[PBEsol] β-Sn₃N₄, (0001) facet, thickness t = 6.9 Å: surface energy σ = 1.38 J m⁻²